Simulation summary

* decomposition of Al(CH3)2Cl* to Al(CH3)Cl* + CH3* on N(CH3)2-covered Al/Sc-terminated Al3Sc(111) at 4.3 N(CH3)2/nm², A = 1.16 nm²: RPBE//rev-vdW-DF2 (remark: the saddle has no imaginary mode on a rigid slab; the layer rearranges into a higher form than its reference, and a lower one may exist) transition-state energy relative to the gas-phase reactant 3.13 eV, transition-state energy relative to that on the clean surface, both referenced to the gas phase 3.15 eV